DFT results

WC predicts that triclinic ordered AgAl0.5Ga0.5ClBr3 [P1] has a reciprocal of the direction-averaged inverse hole effective mass of 2.314 m_0.